Computed values

Cs2PdF6 (space group No. 225), lattice fixed to that of Fr2PdF6 | PET-MAD-S 1.6 (machine-learned potential) | polycrystalline longitudinal elastic wave velocity vl: 3.063 km/s | polycrystalline transverse sound velocity: 1.999 km/s | elastic Debye temperature θD: 239.0 K